Calculated properties

Formula, Case, Functional, Remark, "log10(k_rev/s⁻¹) at 300 °C, per site at unit coverages"
the reaction RuO(chd)* → RuO* + chd* on Ru(0001), "chd: 1,3-cyclohexadiene", harmonic transition-state theory on RPBE//rev-vdW-DF2, "the barrier may be too low, as DFT didn't follow the whole path", 3.6
reaction RhCp(CO)2* → RhCp(CO)* + CO* on Rh(111), -, harmonic transition-state theory on optB88-vdW//rev-vdW-DF2, "the same calculation in rev-vdW-DF2 missed its lab check on barriers; an adsorbate's ring lies on the surface, and has nearly left its metal; it probably has a faster way to split", 8.3
the reaction MoH2Cp2* + O* → MoH2(Cp)* + cyclo[CH(O)CHCHCHCH]* on Mo(111), -, harmonic transition-state theory on optB88-vdW//rev-vdW-DF2, "the same calculation in rev-vdW-DF2 missed its lab check on barriers; the barrier may be far too high, as the path may not begin at the reactant's lowest pose; DFT didn't follow the whole path", 2.9